## Si(100)-(2×1), with one H on each dimer atom, carrying the product of Si-H* + Ru(cymene)(chd) → Si-Ru(cymene)(chd·H)*, H2 adsorbed, A = 1.18 nm², P = 10 Pa
transition-state theory on HSE06-D3(BJ)//r2SCAN+rVV10 results
remark: not checked against measurements; the precursor's own reaction is doubtful
common logarithm of the fraction of sites occupied by the intact molecule at equilibrium at 250 °C, disregarding reactions: -6.7

## amorphous MoO3 with 4.1 OH per nm² (a model of molybdenum's native oxide), MoO2Cl2 adsorbed on a full inhibitor layer of acetic acid (bound by AcOH + OH* → C2H3O2* + H2O; 4.1 per nm²), less one molecule per cell,, 1.46 nm² cell, gas at 10 Pa
transition-state theory on rev-vdW-DF2//r2SCAN+rVV10 results
remark: not checked against measurements; a structure isn't fully relaxed; one patch of a glass that a learned potential made; the reference layer relaxed to a lower form; with estimated vibrations
common logarithm of the fraction of sites occupied by the intact molecule at equilibrium at 400 °C, disregarding reactions: -10.4

## clean TiN (100) facet, Mo(CO)6 adsorbed on a full inhibitor layer of benzaldehyde (bound by benzaldehyde → benzaldehyde*; 2.2 per nm²), less one molecule per cell,, A = 1.78 nm², P = 10 Pa
transition-state theory on rev-vdW-DF2//r2SCAN+rVV10 results
remark: not checked against measurements; its electronic state is in doubt; with estimated vibrations
common logarithm of the fraction of sites occupied by the intact molecule at equilibrium at 250 °C, disregarding reactions: -7.7

## bare Cu(100), tricarbonyl(trimethylenemethane)ruthenium adsorbed on a full inhibitor layer of (dimethylamino)trimethylsilane (bound by SiMe3(NMe2) → SiC5H14N* + ½ H2; 2.0 per nm²), 1.01 nm² cell, gas at 10 Pa
transition-state theory on rev-vdW-DF2//r2SCAN+rVV10 results
remark: not checked against measurements; with estimated vibrations
common logarithm of the fraction of sites occupied by the intact molecule at equilibrium at 250 °C, disregarding reactions: -9.8

## GaN(0001) with 0.75 ML OH + 0.25 ML H2O on the surface Ga atoms, HfCl4 adsorbed, A = 1.05 nm², P = 10 Pa
transition-state theory on optB88-vdW//r2SCAN+rVV10 results
remark: not checked against measurements; includes a surface proton's move; the polar slab has an unscreened field; the slab has a lower form
common logarithm of the fraction of sites occupied by the intact molecule at equilibrium at 250 °C, disregarding reactions: 0.0

## amorphous HfO2 surface bearing 6.7 OH groups per nm², tetrakis(dimethylamido)hafnium adsorbed on a full inhibitor layer of butyl(dimethylamino)dimethylsilane (bound by SiMe2(nBu)(NMe2) + H* → SiC6H15* + C2H7N; 2.5 per nm²), less one molecule per cell,, A = 1.19 nm², P = 10 Pa
transition-state theory on optB88-vdW//r2SCAN+rVV10 results
remark: not checked against measurements; one patch of a glass that a learned potential made; with estimated vibrations
common logarithm of the fraction of sites occupied by the intact molecule at equilibrium at 250 °C, disregarding reactions: -12.3

## clean W(110), triethylaluminium adsorbed on a full inhibitor layer of butanethiol (bound by BuSH → C4H9S* + ½ H2; 6.1 per nm²), A = 1.48 nm², P = 10 Pa
transition-state theory on optB88-vdW//r2SCAN+rVV10 results
remark: not checked against measurements; with estimated vibrations
common logarithm of the fraction of sites occupied by the intact molecule at equilibrium at 250 °C, disregarding reactions: -7.7

## clean Mo(110), Mo(CO)6 adsorbed on a full inhibitor layer of iodoethane (bound by EtI → C2H5* + I*; 2.6 per nm²), A = 1.54 nm², P = 10 Pa
transition-state theory on rev-vdW-DF2//r2SCAN+rVV10 results
remark: not checked against measurements; it binds more strongly between the inhibitors; the inhibitors move aside, over an unknown barrier; with estimated vibrations
common logarithm of the fraction of sites occupied by the intact molecule at equilibrium at 250 °C, disregarding reactions: -11.6

## a-Al2O3 (F coverage: 7.2 nm⁻²), bis(ethylcyclopentadienyl)ruthenium adsorbed on a full inhibitor layer of aniline (bound by aniline → aniline*; 0.9 per nm²), A = 1.11 nm², P = 10 Pa
transition-state theory on rev-vdW-DF2//r2SCAN+rVV10 results
remark: not checked against measurements; one patch of a glass that a learned potential made; the slab has a lower form; with estimated vibrations
common logarithm of the fraction of sites occupied by the intact molecule at equilibrium at 250 °C, disregarding reactions: -7.7

## clean Ru(0001), tricarbonyl(trimethylenemethane)ruthenium adsorbed on a full inhibitor layer of phenol (bound by phenol → C6H5O* + ½ H2; 2.5 per nm²), less one molecule per cell,, A = 1.57 nm², P = 10 Pa
transition-state theory on rev-vdW-DF2//r2SCAN+rVV10 results
remark: not checked against measurements; with estimated vibrations
common logarithm of the fraction of sites occupied by the intact molecule at equilibrium at 250 °C, disregarding reactions: 0.0

## amorphous SiO2 surface bearing 4.1 OH groups per nm², bis(hexafluoroacetylacetonato)copper adsorbed on a full inhibitor layer of (dimethylamino)trimethylsilane (bound by SiMe3(NMe2) + H* → SiC3H9* + C2H7N; 2.8 per nm²), A = 1.45 nm², P = 10 Pa
transition-state theory on r2SCAN+rVV10 results
remark: not checked against measurements; crowded by its periodic images; one patch of a glass that a learned potential made; the slab has a lower form; with estimated vibrations
common logarithm of the fraction of sites occupied by the intact molecule at equilibrium at 250 °C, disregarding reactions: -7.2

## native cobalt oxide, modelled as wurtzite CoO(0001) with 5.7 bridging OH/nm², bis(ethylcyclopentadienyl)ruthenium adsorbed on a full inhibitor layer of 3-hexyne (bound by hexyne + H* → C6H11*; 2.8 per nm²), less one molecule per cell,, A = 1.40 nm², P = 10 Pa
transition-state theory on r2SCAN+rVV10 results
remark: not checked against measurements; with estimated vibrations
common logarithm of the fraction of sites occupied by the intact molecule at equilibrium at 250 °C, disregarding reactions: -6.2

## amorphous Si3N4 with 4.3×10¹⁴ cm⁻² NH2 and 4.3×10¹⁴ cm⁻² NH, tetrakis(dimethylamido)hafnium adsorbed on a full inhibitor layer of (3-aminopropyl)triethoxysilane (bound by APTES → SiC9H22NO3* + H*; 1.7 per nm²), A = 1.16 nm², P = 10 Pa
transition-state theory on HSE06-D3(BJ)//r2SCAN+rVV10 results
remark: not checked against measurements; one patch of a glass that a learned potential made; the reference layer relaxed to a lower form; the slab has a lower form; with estimated vibrations
common logarithm of the fraction of sites occupied by the intact molecule at equilibrium at 250 °C, disregarding reactions: -13.0

## hydroxylated monoclinic ZrO2(-111), with 4.5 bridging OH per nm², carrying the product of O-H* + Mo(NMe2)4 → O-Mo(NMe2)3* + HNMe2, H2 adsorbed, 1.33 nm² cell, gas at 10 Pa
transition-state theory on rev-vdW-DF2//r2SCAN+rVV10 results
remark: not checked against measurements; a bond of the adsorbed molecule is much longer than in the gas; includes a rearrangement of the surface; the precursor's own reaction is doubtful
common logarithm of the fraction of sites occupied by the intact molecule at equilibrium at 250 °C, disregarding reactions: -9.9

## Si0.5Ge0.5(100), with OH on each dimer's Si and H on its Ge, on alternate sides of the row, tricarbonyl(trimethylenemethane)ruthenium adsorbed on a full inhibitor layer of (dimethylamino)trimethylsilane (bound by SiMe3(NMe2) + H* → SiC3H9* + C2H7N; 3.3 per nm²), less one molecule per cell,, 1.22 nm² cell, gas at 10 Pa
transition-state theory on rev-vdW-DF2//r2SCAN+rVV10 results
remark: not checked against measurements; one random arrangement of the alloy; with estimated vibrations
common logarithm of the fraction of sites occupied by the intact molecule at equilibrium at 250 °C, disregarding reactions: -10.0

## clean NiAl (110) facet, tetrakis(ethylmethylamido)hafnium adsorbed, A = 0.92 nm², P = 10 Pa
transition-state theory on r2SCAN+rVV10 results
remark: not checked against measurements; crowded by its periodic images
common logarithm of the fraction of sites occupied by the intact molecule at equilibrium at 250 °C, disregarding reactions: -0.1